DFT results

* Ca₂RuCuZn₆ (C2/m, #12): PET-OMat-S (machine-learned potential) E_form -0.12 eV atom⁻¹
* W3SeO12 (C2): DFT-PBEsol (remark: doubtful) hole conductivity effective mass (directional harmonic mean) 3.917 m_0
* La₂RuPt₃P₄ (P-4m2, #115), scandium-on-lanthanum substitution (Sc_La), 1 out of 8: BLYP density of states within about 0.4 eV of the Fermi energy 0.481 states/eV per atom
* CrSbSe (P213), (001) surface, 12.6 Å film: DFT (r2SCAN) electron affinity (EA) 4.76 eV